When tetragonal In$_2$Sc$_9$Zr in P4/mmm is calculated with MS-PBEl, the density of electronic states g(E) within roughly 0.4 eV on either side of the Fermi level is 1.282 states/eV per atom.